Computed values

crystal	symmetry	system	functional	remark	result
amorphous In-Zn oxide (In:Zn = 1:2)	-	O atom (bonded to 2 In and 2 Zn; 3.88 Å from the defect) at interstitial H (charge -1; as a hydroxyl; nearest metals Zn at 2.4 Å, Zn at 2.5 Å, In at 2.6 Å, In at 2.6 Å and In at 2.8 Å)	DFT-r2SCAN	such values missed their lab check; a learned potential made the glass; it may ionize in a larger cell; metals trap two of the electrons, and in HSE06 such forms are almost never as stable as charge +1; includes a lasting rearrangement of the glass	nuclear quadrupole coupling constant C_Q of ¹⁷O -1.19 MHz; asymmetry η_Q of the quadrupole coupling tensor 0.69
W_Ir at the Σ3 (111)[1-10] STGB in CsCl-type IrAl	-	site of lowest segregation energy, one solute atom per 0.62 nm²	DFT-r2SCAN	-	minimum W-Ir distance from the solute 2.41 angstrom; minimum W-Al distance from the solute 2.62 angstrom; net atomic charge of the W solute (Bader) -1.21 e; Hirshfeld magnetic moment of the tungsten solute 0.00 Bohr magnetons; Voronoi volume V_V of solute W 15.2 Å3
amorphous In-Ga-Zn-O (In:Ga:Zn = 2:1:1)	-	O atom (bonded to 1 In, 2 Ga and 1 Zn at 1.88 to 2.56 Å), quenched structure 4, no defects	DFT-r2SCAN	such values missed their lab check; a learned potential made the glass	nuclear quadrupole coupling constant C_Q of ¹⁷O -2.76 MHz; asymmetry η_Q of the quadrupole coupling tensor 0.71
face-centred cubic iridium (100) surface carrying one aluminum adatom per surface cell	-	lateral cell area of 118 Å²	PBEsol+SOC + Boltzmann transport	the same calculation in r2SCAN missed its lab check	degree of diffuse electron scattering, 1 - p (0 when purely specular) 0.400; excess resistivity × film thickness per surface, thick-film limit 3.07 μΩ cm nm; per-defect diffuse scattering cross section 15.5 Å²; Δ(ρd) at 1 defect/nm², relative to the clean surface 1.19 μΩ cm nm
wurtzite AlN co-doped with Li (12.5% of cation sites) and P (12.5% of cation sites)	-	relaxed lattice parameters and positions (zero stress), one Al36Li6P6N48 SQS, no configurational averaging	DFT (LDA)	the same calculation in r2SCAN+rVV10 missed its lab check	electromechanical coupling coefficient k_t² 11.6 %
amorphous InGaZnO4	-	Ga atom (bonded to 4 O; to 5 O without the defect; 1.09 Å from the defect) at an O vacancy (charge 0; the missing O was bonded to 2 Ga and 1 Zn; nearest metals Ga at 1.1 Å, Zn at 2.1 Å, Ga at 2.8 Å, Ga at 3.0 Å and Ga at 3.2 Å)	LAK on r²SCAN geometries	such values missed their lab check; a learned potential made the glass; the sign means little, as η is near 1	⁷¹Ga quadrupole coupling C_Q (eQV_zz/h) -21.7 MHz
alpha-Al2O3	R-3c	Ru migration by the interstitial mechanism, path: the lowest for long-range travel within one plane, charge +1	DFT-PBEsol	a rival form or path lies close; the supercell may bias an open shell's anisotropy; not checked against measurements	lowest principal value of the elastic dipole difference, saddle point minus orientation-averaged ground state (positive = expansive) -1.8 eV; middle eigenvalue of ΔP = P_saddle − ⟨P_ground state⟩, with ⟨ ⟩ the average over orientations (positive for lattice expansion) 5.5 eV; highest principal value of the activation elastic dipole tensor (saddle point minus orientation-averaged ground state, positive for expansion) 11.9 eV
gamma-vanadium dihydride	-	-	rev-vdW-DF2	-	nearest-neighbour H-H distance 2.098 angstrom; d_min(H-V) 1.817 angstrom; nearest-neighbour V-V distance 2.967 angstrom
Al at the Σ27 (115) symmetric tilt grain boundary (tilt axis [1-10]) in fcc Cu	-	solute coverage of one atom per 1.00 nm²	DFT-r2SCAN	only its sign was checked against measurements	Rice-Wang strengthening energy per solute atom (positive = strengthening, negative = embrittling), solute in its most stable site on either fracture surface -0.06 eV; work of separation with solute minus that without, per area (solute at the most stable site of either fracture surface) -0.01 J/m2
quartz (silica)	P3_221	complex formed by a H interstitial defect and substitutional Mg on the Si site, spin magnetic moments of 0 and 1 μB in charge states +1 and 0, respectively, metastable in charge state 0	HISS + one-dimensional multiphonon theory with HSE06 coupling	it has rearranged away from the named sites; a lower electronic state was found; one vibration describes it poorly; from an extrapolated curve; other routes probably dominate; such values missed their lab check badly, and real capture can be far faster	electron capture cross-section σ_n at 300 K via direct multiphonon emission, defect charge q = +1 before capture 2.9e-15 cm²
amorphous HfO2 with 6.7×10¹⁴ OH/cm²	-	dicarbonyl(cyclopentadienyl)(ethyl)ruthenium adsorbed, A = 1.19 nm² per cell	transition-state theory on r²SCAN+rVV10	not checked against measurements; one patch of a glass that a learned potential made	molecular desorption activation energy from the local Arrhenius slope at 250 °C 0.94 eV; log10 of the frequency factor for molecular desorption in s⁻¹ at 250 °C 18.3; log10(k_des/s⁻¹) for molecular desorption at 150 °C 7.0; log10(k_des/s⁻¹) for molecular desorption at 250 °C 9.2; log10(k_des/s⁻¹) for molecular desorption at 350 °C 10.6; log10(k_des/s⁻¹) for molecular desorption at 450 °C 11.6
molecular O2 trapped interstitially in an amorphous In/Ga/Zn oxide, In:Ga:Zn = 10:1:1	-	for E_F at the CB minimum and a reservoir of O2 gas, at the edge of a void where it settles at charge 0 as triplet O2 with a 2.32 Å O–Zn bond, the remaining O having zero metal coordination	DD-PBE0	a learned potential made the glass; not checked against measurements, and a related check on crystals missed; without dispersion; one site in one model	formation energy in charge state 0 0.61 eV; formation energy in charge state -1 -0.01 eV; formation energy in charge state -2 -0.25 eV
Hf0.5Zr0.5O2:Ce (Pca2₁, Ce on 6.25% of cation sites)	-	unstressed, a single quasi-random Hf15Zr15Ce2O64 supercell, uniform P reversal in which polar and spacer layers trade places	r²SCAN+rVV10	-	mean anion displacement between the two polarization states, relative to the cations 0.560 angstrom; path-averaged dynamical charge of the anion -1.95 e
InAs:P (F-43m, [P] = 1.1×10²¹ cm⁻³, 6.25% of the As sublattice)	-	neutral dopants in a periodic supercell, lattice constants fixed at the undoped r2SCAN+rVV10 values, without SOC	TASK on r²SCAN geometries	not checked against measurements	host-core-aligned shift of the valence band maximum (VBM) with doping -0.024 eV; spectral weight retained by the valence band edge 100 %; P contribution to the valence band maximum 3.9 %; doping-induced conduction band edge shift (aligned at the host cores) 0.006 eV; conduction-band-edge spectral weight after doping 100 %; projection of the CBM state onto P 3.3 %
adsorbate-free Ru (0001) facet	-	N atom (bonded to 2 C and Ti) of intact adsorbed Ti(NMe2)4, areal coverage of 0.99 per square nanometer	r²SCAN ΔSCF on r²SCAN+rVV10 geometries	not checked against measurements	initial-state part of the N 1s shift (relative to N bonded to 2 C and Ti in gaseous Ti(NMe2)4, after adding the adsorbate-free surface's work function) 1.78 eV
16-formula-unit anatase TiO2 cell containing 1 substitutional Ga_Ti and 1 interstitial H_i	-	lowest-energy configuration found, zero stress, space group P1, axes of the ideal anatase cell with a ≤ b	DFT (LDA)	the same calculation in r2SCAN+rVV10 missed its lab check	soft-mode frequency ω_s in the a direction 251 1/cm; b-axis soft-mode frequency 245 1/cm; wavenumber of the soft transverse optical phonon polarised along c 341 1/cm; relative weight of the soft mode in the phonon part of the permittivity (E ∥ a) 0.52; relative contribution of the soft mode to the lattice dielectric constant along b 0.49; fractional soft-mode contribution to ε_ion along c 0.43